* AgSnBi (I4mm), (110) surface, 11.9 Å film: LDA density of electronic states g(E) within roughly 0.2 eV on either side of the Fermi level 0.392 states/eV per atom
* A15 Cr$_{3}$Rh, titanium atom occupying a chromium lattice site, sublattice concentration 1/24: PBEsol cell length a 4.589 Å, mean dopant-site bond length (CN = 14) 2.697 Å, change in average atomic volume 1.063 %
* (110)-oriented Rb$_{2}$PtH$_{6}$ surface (#225), d$_{slab}$ = 6.0 Å: HSE06 computed band gap E$_{g}$ 5.01 eV
* Rb$_{2}$BaCd$_{2}$Se$_{3}$S (#8): PET-MAD-S 1.6 (machine-learned potential) Θ$_{D}$ (elastic) 155.8 K
* CsCuSe (Cmcm), (100) surface, 5.4 Å film: HISS+SOC (remark: doubtful: it includes the strain energy of another functional's geometry) γ$_{surf}$ 0.18 J m-2
* ScSiSe3, sheet: HISS electron affinity 4.52 eV
* LaTlSeTe (#160): PET-MAD-S 1.6 (machine-learned potential) B$_{0}$ 28 GPa
* HfCrAlC (#187), zinc atom occupying an aluminum lattice site (next to 6 Al and 6 Cr), sublattice concentration 1/8: PBEsol density of electronic states g(E) within roughly 0.4 eV on either side of the Fermi level 0.673 states/eV per atom, spin polarization near the Fermi level 16.06 %, total magnetization of the cell 8.461 μB, maximum spin magnetic moment on a single atom 1.026 μB
* Zr$_{2}$Zn$_{3}$ (#127), neutral antisite zinc on the zirconium sublattice, simulation box of 30 atoms: LDA density of electronic states g(E) within roughly 0.4 eV on either side of the Fermi level 0.605 states/eV per atom
* (100)-oriented LaSc$_{2}$Al$_{2}$ surface (#127), d$_{slab}$ = 12.8 Å: HSE06 density of electronic states g(E) within roughly 0.2 eV on either side of the Fermi level 0.700 states/eV per atom
* Sc8Bi3AsTe4 (R-3m), Cl substituting for Te (site 1 of 2), 1 in 8: PBEsol density of electronic states g(E) within roughly 0.4 eV on either side of the Fermi level 0.542 states/eV per atom
* (010)-oriented FeAuSb$_{4}$ surface (#14), d$_{slab}$ = 6.4 Å: r2SCAN (remark: doubtful: it includes the strain energy of another functional's geometry) γ$_{surf}$ 0.56 J m-2
* MnIr$_{5}$, (010)-oriented film, thickness of about 11 Å, with substitution of the outermost Ir by Co: r2SCAN density of electronic states g(E) within roughly 0.2 eV on either side of the Fermi level 0.700 states/eV per atom, spin polarization near the Fermi level 0.30 %, maximum spin magnetic moment on a single atom 3.483 μB
* (001)-oriented AgInBi surface (#71), d$_{slab}$ = 5.9 Å: vdW-DF3-opt1 (remark: doubtful: it includes the strain energy of another functional's geometry) γ$_{surf}$ 0.85 J m-2
* In$_{5}$Ga$_{2}$AsSb$_{6}$ (#8), neutral gallium vacancy (next to 1 As and 3 Sb), 42 atoms per supercell, pure elements as reference: r2SCAN (remark: doubtful) defect formation enthalpy ΔH$_{f}$ 2.84 eV
* La$_{2}$AgCu (#31), gold atom occupying a silver lattice site, sublattice concentration 1/8: SG4 (remark: doubtful: it includes the strain energy of another functional's geometry) energy of substitution -1.16 eV